Computed values

We ran r²SCAN on interstitial bromine (Br_i) in Ni2Si in Pnma (another low site, Br takes a site of Si and pushes that atom out, Br next to 10 Ni and 1 Si, one Si atom moved from its own site to a site of Ni, host Ni displaced off the lattice sites, 0.19 Å from the nearest ideal Si site) and found that its shortest Br-Ni interatomic distance is 2.26 Å and its shortest Br-Si interatomic distance is 2.93 Å.